Computed values

formula & symmetry & case & method & result \\
\hline
Sr$_{2}$SeI$_{2}$ & No. 166 & on the lattice of Sr2TeI2 & rVV10 & second-order elastic constant C$_{33}$ 11.86 GPa; second-order elastic constant C$_{44}$ 4.56 GPa; VRH Poisson's ratio 0.211 \\
rhombohedral Lu6MoO12 & R-3 & - & DFT (PBEsol) & second-order elastic constant C$_{33}$ 282.4 GPa; second-order elastic constant C$_{44}$ 78.28 GPa; VRH Poisson's ratio 0.312; polycrystalline longitudinal sound velocity 5.203 km/s; shear sound speed (polycrystalline) 2.719 km/s; elastic-constant Debye temperature T$_{D}$ 389.5 K \\
CaNiBr$_{6}$ & No. 148 & - & PBEsol+U & second-order elastic constant C$_{33}$ 61.25 GPa; second-order elastic constant C$_{44}$ 13.52 GPa; VRH Poisson's ratio 0.372; polycrystalline longitudinal sound velocity 3.434 km/s; shear sound speed (polycrystalline) 1.550 km/s; elastic-constant Debye temperature T$_{D}$ 176.7 K \\
PdB & No. 141 & on the lattice of CoB & r2SCAN meta-GGA & second-order elastic constant C$_{33}$ 1212 GPa; second-order elastic constant C$_{44}$ 208.3 GPa; VRH Poisson's ratio 0.393; polycrystalline longitudinal sound velocity 9.176 km/s; shear sound speed (polycrystalline) 3.853 km/s; elastic-constant Debye temperature T$_{D}$ 658.7 K \\
VIr$_{4}$Pd$_{3}$ & No. 139 & - & HSE06 hybrid DFT & second-order elastic constant C$_{33}$ 420.7 GPa; second-order elastic constant C$_{44}$ 162.6 GPa; VRH Poisson's ratio 0.285; polycrystalline longitudinal sound velocity 5.340 km/s; shear sound speed (polycrystalline) 2.927 km/s; elastic-constant Debye temperature T$_{D}$ 402.7 K \\
RaNiCl$_{6}$ & No. 166 & - & BEEF-vdW & second-order elastic constant C$_{33}$ 59.16 GPa; second-order elastic constant C$_{44}$ 7.91 GPa; VRH Poisson's ratio 0.332; polycrystalline longitudinal sound velocity 2.589 km/s; shear sound speed (polycrystalline) 1.298 km/s; elastic-constant Debye temperature T$_{D}$ 143.8 K \\
Ta$_{5}$WV$_{4}$ & No. 123 & - & r2SCAN meta-GGA & second-order elastic constant C$_{33}$ 305.5 GPa; second-order elastic constant C$_{44}$ 46.73 GPa; VRH Poisson's ratio 0.375; polycrystalline longitudinal sound velocity 4.572 km/s; shear sound speed (polycrystalline) 2.044 km/s; elastic-constant Debye temperature T$_{D}$ 272.7 K \\
Pt$_{5}$CuP & No. 123 & - & r2SCAN meta-GGA & second-order elastic constant C$_{33}$ 321.3 GPa; second-order elastic constant C$_{44}$ 66.64 GPa; VRH Poisson's ratio 0.362; polycrystalline longitudinal sound velocity 4.408 km/s; shear sound speed (polycrystalline) 2.049 km/s; elastic-constant Debye temperature T$_{D}$ 279.3 K \\